| Compound | Symmetry | Method | Volume [Å³/atom] |
|---|---|---|---|
| MnPt2Ga2 | Pmmn | r²SCAN | 16.4 |
| monoclinic Ca8Rh2Au | Cm | r²SCAN | 30.1 |
| orthorhombic Mg6NiPd5 | Cmmm | r²SCAN | 15.4 |
| monoclinic Rb2UO2Se2 | C2/m | r²SCAN+rVV10 | 26.3 |
| monoclinic Ce4CNH2 | P2/m | r²SCAN | 17.2 |
| TiPt4Al3 | Pmma | r²SCAN | 14.7 |
| tetragonal SrAgGe3 | I4mm | r²SCAN | 22.0 |
| cubic Ba2PdTaO6 | Fm-3m | r²SCAN | 13.8 |